Computed values

## (010)-oriented CuSnBiTe3 surface [P2_1/m, no. 11], t_film = 4.2 Å
HSE06 hybrid DFT results
calculated energy gap: 1.45 eV

## In3AlN4 [R-3m], (11-20) surface, 8.0 Å film
PBEsol+D3 results
electron work function: 4.37 eV